DFT results

With r2SCAN with spin–orbit coupling, we obtain for p-type carriers in orthorhombic NbRuP in Pnma (remark: The undoped crystal's own electrons and holes change the coefficient by 10 μV/K or more up to 10²¹ per cm³ at 300 K, up to 10²¹ at 600 K and up to 10²¹ at 900 K, and the second set's often at heavier doping and lower temperature too. Those values, of which some even have their sign reversed, hang on the overlap, and on giving electrons and holes the same relaxation time. r2SCAN can close a real gap. HSE06 gives these bands no gap) a Seebeck coefficient (1e+18 cm⁻³ doping, 300 K) of -4 uV/K, a Seebeck coefficient (1e+19 cm⁻³ doping, 300 K) of -4 uV/K, a Seebeck coefficient (1e+20 cm⁻³ doping, 300 K) of -4 uV/K and a Seebeck coefficient (1e+21 cm⁻³ doping, 300 K) of 0 uV/K. With HSE06 with spin–orbit coupling, we obtain for p-type carriers in orthorhombic Cs3AuGe4 in Pmmn a Seebeck coefficient (1e+18 cm⁻³ doping, 300 K) of 603 uV/K, a Seebeck coefficient (1e+19 cm⁻³ doping, 300 K) of 406 uV/K, a Seebeck coefficient (1e+20 cm⁻³ doping, 300 K) of 213 uV/K and a Seebeck coefficient (1e+21 cm⁻³ doping, 300 K) of 65 uV/K. Calculations on p-type carriers in cubic KMgBO3 in P213 with HSE06 with spin–orbit coupling (remark: The holes are so heavy that they may hop rather than move in bands, which the calculation assumes) yield a Seebeck coefficient (1e+18 cm⁻³ doping, 300 K) of 793 uV/K, a Seebeck coefficient (1e+19 cm⁻³ doping, 300 K) of 595 uV/K, a Seebeck coefficient (1e+20 cm⁻³ doping, 300 K) of 396 uV/K and a Seebeck coefficient (1e+21 cm⁻³ doping, 300 K) of 192 uV/K. Calculations on p-type carriers in orthorhombic Cu2MoO4 in Fddd with r2SCAN with spin–orbit coupling yield a Seebeck coefficient (1e+18 cm⁻³ doping, 300 K) of 556 uV/K, a Seebeck coefficient (1e+19 cm⁻³ doping, 300 K) of 359 uV/K, a Seebeck coefficient (1e+20 cm⁻³ doping, 300 K) of 173 uV/K and a Seebeck coefficient (1e+21 cm⁻³ doping, 300 K) of 49 uV/K.